Task: estimate the ωB97X-D3(BJ) result for gaseous MoI5⁻ (triplet, anion of: molybdenum pentaiodide).
Answer: Hirshfeld charge q(Mo) 0.30 e, minimum Hirshfeld atomic charge q(I) -0.35 e, maximum Hirshfeld partial charge among the I atoms -0.20 e, Hirshfeld atomic spin population of molybdenum 1.70, minimum I atomic spin population (Hirshfeld) 0.02 and highest Hirshfeld atomic spin density on any I atom 0.12

Task: estimate the r²SCAN+rVV10 result for the reaction Si-N + NH3 → Si-NH2 + H-N of one molecule with one Si-N bond in Si$_{44}$N$_{62}$H$_{26}$ model of a-SiN:H with 20% hydrogen content (at one 1.79 Å bond picked for a low transition state and for a low product, with the attacked Si bonded to 1 H and 3 N, and the leaving N to 1 H and 2 Si at angles of 109° and 136° to the bond) (remark: this method missed its lab check on reaction energies; the glass is a bond-switching model; includes a lasting rearrangement of the glass).
Answer: ΔE$_{rxn}$ (vs. free molecule + empty glass, negative = favourable) -1.04 eV

Task: estimate the DD-PBE0 on HSE06 geometries result for the nitrogen–fluorine complex ($\mathrm{N_{C}}$–$\mathrm{F_{C}}$) in 4H-SiC (No. 186) (4H polytype, charge +1, spin 1/2, on the hexagonal site of C and the quasi-cubic site of C, about C1 symmetry, nucleus: C with 4 Si at 1.88 Å, 4.93 Å from the atom with the most spin) (remark: this charge is never the stable one).
Answer: A$_{iso}$(¹³C) 31.9 MHz, b(¹³C) (where A∥ = a + 2b) 2.87 MHz and spin density integrated over the atom's Voronoi cell 0.034 electrons

Q: What does scalar-relativistic MP2 give for the Li–Re pair (neutral atoms, isolated) (lowest electronic state found, unrestricted calculation) (remark: unlike r2SCAN's)?
A: The number of excess majority-spin electrons at a distance of 0.9 Å is 2 and the number of excess majority-spin electrons at a distance of 1 Å is 2.

Task: estimate the PBEsol on HSE06 geometries result for the vacancy–oxygen complex ($\mathrm{V_{Ga}}$–$\mathrm{O_{N}}$) in GaN (charge -1, spin 1/2, about C1 symmetry, nucleus: Ga with 4 N at 1.92 to 1.95 Å, 1.92 Å from the atom with the most spin) (remark: the isotropic part lacks core polarization).
Answer: isotropic hyperfine parameter a(⁶⁹Ga) -78.5 MHz and axial hyperfine coupling constant b of ⁶⁹Ga (with A∥ = a + 2b) 0.59 MHz

Q: What does DFT-HSE06 give for interstitial H near the interface of ZrO2/SiO2 on Si(001) (6.5 Å into the Si from interface 1, the upper (001) face of Si against SiO2, bonded to 2 Si at charge +1, bonded to 1 Si at charge -1, Fermi level at the VBM of Si, against H2 molecules) (remark: one site in one model; its depth differs with its charge; not checked against measurements)?
A: The defect formation energy E$_f$ for q = +1 is 0.82 eV.

Q: What does LAK on r²SCAN geometries give for an O atom (bonded to 1 In, 2 Ga and 1 Zn; 3.74 Å from the defect) at interstitial H (charge -1; as a hydroxyl; nearest metals Zn at 2.3 Å, Zn at 2.4 Å, Ga at 2.7 Å, Zn at 2.7 Å and Ga at 2.7 Å) in amorphous In-Ga-Zn oxide (In:Ga:Zn = 2:2:1) (remark: such values missed their lab check; a learned potential made the glass; the structure isn't a minimum in HSE06; metals trap two of the electrons, and in HSE06 such forms are almost never as stable as charge +1)?
A: The C_Q(¹⁷O) is -3.14 MHz.

Task: estimate the r²SCAN+rVV10 result for the reaction O-H* + AlEt3 → O-AlEt2* + C2H6 (first ligand exchange) on hydroxylated m-ZrO$_2$(001) (7.5 bridging OH nm⁻²) (in-plane supercell area 1.07 nm²).
Answer: Al-O internuclear distance across the new bond in the optimized product structure 1.82 Å

Q: What does ωB97M-V//ωB97X-D3(BJ) give for the dissociation of an isolated RhH(PF$_3$)$_2$ molecule into Rh(PF$_3$)$_2$ and H⁻ upon capture of a free electron (remark: not checked against measurements)?
A: The thermochemical reaction threshold ΔE(0 K) is 2.02 eV.

Task: estimate the scalar-relativistic r²SCAN result for the P–Cr pair (neutral atoms, isolated) (lowest electronic state found, classical scattering, repulsive part of the potential, vs. center-of-mass energy) (remark: not checked against measurements).
Answer: σ$_{MT}$(E = 100 eV) 3.05 Å², σ$_{MT}$(E = 300 eV) 1.83 Å², σ$_{MT}$(E = 1000 eV) 0.865 Å² and σ$_{MT}$(E = 3000 eV) 0.388 Å²

Task: estimate the rev-vdW-DF2 result for the reaction CH$_3$Cl* → CH$_3$* + Cl* on Ru/Si-terminated CsCl-type RuSi(110).
Answer: C-Cl separation at the saddle point for the dissociating bond 2.61 Å, imaginary frequency of the transition state (magnitude, rigid slab) 357 cm^-1, Q$_{ads}$^TS (Bader, net) -0.33 e and change in forward activation energy on including zero-point energy -0.12 eV

Task: estimate the DFT-HSE06 result for nitrogen at the oxygen position in monoclinic Ga$_2$O$_3$ (global-minimum configuration found for each charge state) (remark: the supercell may bias an open shell's anisotropy; not checked against measurements).
Answer: CTL (+1/0) referenced to the valence band edge, cell volume changed hydrostatically by -1.5% 1.609 eV, CTL (+1/0) referenced to the valence band edge, cell volume changed hydrostatically by +1.5% 1.651 eV, (+1/0) charge transition level above the VBM at -2% biaxial strain in the (001) plane 1.343 eV, (+1/0) charge transition level above the VBM at +2% biaxial strain in the (001) plane 1.782 eV, CTL (+1/0) referenced to the valence band edge at -1% strain, uniaxial loading along [100] 1.541 eV and CTL (+1/0) referenced to the valence band edge at +1% strain, uniaxial loading along [100] 1.715 eV